First-principles data

Formula, Space group, Case, Theory, Result
SnAsSe₃, -, nanosheet, HSE06 hybrid DFT, calculated largest energy gap near the Fermi level 1.165 eV; calculated energy gap between occupied and unoccupied states 1.165 eV
(11-20)-oriented NbSiC₂ surface, #156, 4.8 Å thick film, DFT (PBE), surface energy 1.8 J/m^2